Calculated properties

Ti10AlGa (C2/m) by PET-OMat-S (machine-learned potential) -> ΔE<sub>f</sub> -0.2 eV/atom